First-principles data

## orthorhombic La3MnS6 (No. 36)
r²SCAN+rVV10 results
resistivity times mean free path along worst axis: 580 ×10⁻¹⁶ Ω m²
spin polarisation of current: 100 %

## NaCl-type cadmium(II) telluride
r²SCAN+rVV10 results
absorption of a small sphere in water (400 to 700 nm): 4.6 μm²/μm³
absorption of a small sphere in water (700 to 1350 nm): 1.1 μm²/μm³